DFT results

ordered Zr₀.₅Ti₀.₅F₃ (#166) by r2SCAN+U → ΔE to next VB (same spin) 0.00 eV
Ca₂YFe₃Sn₂O₁₂ (#1) by r2SCAN+U → Fe–O nearest-neighbor distance 1.86 Å, Sn–O nearest-neighbor distance 1.93 Å, Y–O nearest-neighbor distance 2.31 Å, Ca–O nearest-neighbor distance 2.35 Å
G-phase MnAl₁₂ by r2SCAN → Mn 3d orbital occupancy per atom 6.1, Mn 3d-band center vs. EF (occupied states) -2.07 eV, Al 3p orbital occupancy per atom 2.1, Al 3p-band center vs. EF (occupied states) -4.17 eV
CsRbCaBr₄ (#107) by HSE06 → calculated bandgap 5.5 eV
L21 Co₂TiSi by r2SCAN → imaginary part of the dielectric constant due to interband transitions at 3 eV 34, imaginary part of the dielectric constant due to interband transitions at 5 eV 9.8
Sc₇Co₂S₂ (#44) by r2SCAN → calculated bandgap 0.0 eV
Sc₃In₂ (#166) by r2SCAN → compression modulus 70 GPa
EuB8O11(OH)4 (P21) by r2SCAN → formation enthalpy -2.4 eV atom⁻¹
C₁₆H₁₆BrF₃O₂ (#4) by r2SCAN+rVV10 → distance to the convex hull 193 meV/atom, cohesive energy (E_coh) 4.83 eV atom⁻¹, volumetric mass density 1.75 g cm⁻³
Tl4Ni7(PO4)6 (Cm) by r2SCAN+U → C44 42.4 GPa, C55 39.0 GPa, C66 52.1 GPa, C15 -4.1 GPa, C25 2.5 GPa, C35 -6.6 GPa
NiCr2Te6 (P-31m) by r2SCAN+rVV10 → net magnetic moment μ 0.0 μB/atom
Ag3GaAl2 (P21/m) by r2SCAN → 400–700 nm absorption cross section per volume of a sphere in water in the small-particle limit 8.6 μm²/μm³, 700–1350 nm absorption cross section per volume of a sphere in water in the small-particle limit 3.0 μm²/μm³
Ni₂SbO₃ (#2) by r2SCAN+U shifted to the HSE06 gap → n (λ = 589 nm, E at 29° to b) 2.75, n at 589 nm along the indicatrix axis 22° from the crystallographic c axis 2.99, index of refraction at 30° to the a-axis for a wavelength of 589 nm 3.43
La₆Mg₂ON (#225) by r2SCAN+rVV10 → N 2p orbital occupancy per atom 3.9, N 2p-band center vs. EF (occupied states) -2.99 eV
NaCrW₂O₈ (#13) by r2SCAN+U → mean Na Bader volume 8.1 Å^3, mean Cr Bader volume 7.7 Å^3, mean W Bader volume 8.9 Å^3, mean O Bader volume 13.2 Å^3
C₁₂H₈Cl₂FeN₄ (#14) by r2SCAN+rVV10 → C–H nearest-neighbor distance 1.08 Å, C–N nearest-neighbor distance 1.16 Å, C–C nearest-neighbor distance 1.39 Å, Fe–N nearest-neighbor distance 2.14 Å, Fe–Cl nearest-neighbor distance 2.44 Å